DFT results

vdW-DF-cx gives the (001) surface of LaYBi [I4/mmm] (8.9 Å film) an electron work function of 2.38 eV.
SCAN+rVV10 gives Ga substituting for Sn (site 1 of 2) in a sheet of Sn3Se4 (1 in 12) (remark: doubtful: the cells may differ in a second way, such as a distortion that only some of them made, so their differences needn't come from the stated change) an electron work function of 5.46 eV.
DFT (LDA) predicts that a (010)-oriented surface of PdNiTe (palladium nickel telluride) [Pnma] (9.4 Å thick film) has an electron work function of 4.72 eV.
r²SCAN+SOC gives a (10-10)-oriented surface of ScPdP (scandium palladium phosphide) [P-62m] (11.3 Å thick film) an electron work function of 2.89 eV.
DFT-HSE06 predicts that a (110)-oriented surface of Fe<sub>5</sub>Pt<sub>3</sub>PdNi intermetallic [P4mm] (3.8 Å thick film) has an electron work function of 4.80 eV.
DFT-r2SCAN gives CHf<sub>3</sub>N<sub>4</sub>Zr<sub>2</sub>(110) surface [I4/mmm] (6.8 Å thick film) an electron work function of 2.30 eV.
r²SCAN+SOC predicts that a (110)-oriented surface of Zr<sub>2</sub>PdGa intermetallic [P4/mmm] (4.3 Å thick film) has an electron work function of 3.75 eV.
DFT-r2SCAN predicts that a (101)-oriented surface of TaNbC<sub>2</sub> (tantalum niobium carbide) [I4<sub>1</sub>/amd] (11.9 Å thick film) has an electron work function of 3.67 eV.
DFT-PBEsol predicts that a (110)-oriented surface of Nb<sub>4</sub>Pt intermetallic [C2/m] (13.0 Å thick film) has an electron work function of 4.19 eV.
DFT-PBEsol gives a (101)-oriented surface of PdAg<sub>4</sub>Zn<sub>5</sub> intermetallic [P4/mmm] (9.1 Å thick film) an electron work function of 4.14 eV.
DFT-r2SCAN predicts that a thin film exposing the (100) face of TiPdNiAu intermetallic (with a thickness of about 8 Å) (remark: doubtful: the cells may be in different spin or electronic states, so their differences needn't come from the stated change) has an electron work function of 4.52 eV.
DFT-r2SCAN predicts that a (110)-oriented surface of Ta<sub>4</sub>Ru<sub>3</sub>Al intermetallic [P4/mmm] (6.3 Å thick film) has an electron work function of 4.46 eV.
DFT-r2SCAN predicts that a (100)-oriented surface of Ta<sub>4</sub>Mo intermetallic [I4/m] (14.6 Å thick film) has an electron work function of 4.03 eV.
DFT-r2SCAN gives the (100) surface of Ti2PdZn [I4/mmm] (3.8 Å film) an electron work function of 3.82 eV.
DFT-PBEsol predicts that a (10-10)-oriented surface of Zr<sub>3</sub>PdAu<sub>2</sub>Zn<sub>3</sub> intermetallic [P-62m] (19.3 Å thick film) has an electron work function of 4.15 eV.
DFT-PBEsol gives a (010)-oriented surface of MnFe<sub>3</sub>Co intermetallic [Imm2] (7.0 Å thick film) (remark: doubtful) an electron work function of 4.87 eV.
DFT-r2SCAN gives the (010) surface of Sr3Al2Si2 [Immm] (4.8 Å film) an electron work function of 2.49 eV.
DFT-PBEsol gives a (111)-oriented surface of Rb<sub>2</sub>MnI<sub>6</sub> (rubidium manganese iodide) [Fm-3m] (19.2 Å thick film) an electron work function of 5.28 eV.
DFT (LDA) gives a (11-20)-oriented surface of Mg<sub>4</sub>Ag<sub>3</sub>Sn intermetallic [R-3m] (7.1 Å thick film) an electron work function of 3.85 eV.
vdW-DF-cx predicts that CHf<sub>3</sub>N<sub>2</sub>Nb(010) surface [Imm2] (6.8 Å thick film) has an electron work function of 2.92 eV.
DFT-HSE06 gives the (100) surface of CoAgAl2 [I-4m2] (9.1 Å film) an electron work function of 4.45 eV.
DFT-PBEsol predicts that a (101)-oriented surface of IrCo<sub>4</sub> intermetallic [I4/m] (8.9 Å thick film) has an electron work function of 4.64 eV.
BEEF-vdW gives a (11-20)-oriented surface of Sc<sub>3</sub>Zn<sub>2</sub>Ga intermetallic [P-3m1] (4.7 Å thick film) an electron work function of 3.80 eV.
DFT-PBEsol gives the (101) surface of Zr4GeSi [P4/mcc] (6.2 Å film) an electron work function of 3.37 eV.
DFT-PBEsol gives a (110)-oriented surface of RuPtZnAl intermetallic [F-43m] (4.2 Å thick film) an electron work function of 4.83 eV.
r²SCAN+rVV10 gives a (100)-oriented surface of Ru<sub>3</sub>CoAl<sub>4</sub> intermetallic [I4/mmm] (4.2 Å thick film) an electron work function of 4.75 eV.
DFT (LDA) gives a (010)-oriented surface of TiMo<sub>3</sub> intermetallic [Immm] (4.4 Å thick film) an electron work function of 4.86 eV.
BEEF-vdW gives a (101)-oriented surface of Ti<sub>5</sub>RhCo<sub>4</sub> intermetallic [P4/mmm] (11.5 Å thick film) (remark: doubtful) an electron work function of 4.16 eV.
HISS gives the (001) surface of OsGa2 [Fddd] (4.3 Å film) (remark: doubtful: the k-mesh, or the interpolation on it, may be too coarse) an electron work function of 4.85 eV.
DFT-HSE06 gives the (10-11) surface of RhPt [R-3m] (7.0 Å film) an electron work function of 5.33 eV.
DFT-PBEsol gives the (110) surface of MgSc3Fe2 [P4/mmm] (8.8 Å film) an electron work function of 3.65 eV.
r²SCAN+SOC predicts that a (100)-oriented surface of Pt<sub>2</sub>CuGa intermetallic [I4/mmm] (4.0 Å thick film) has an electron work function of 5.02 eV.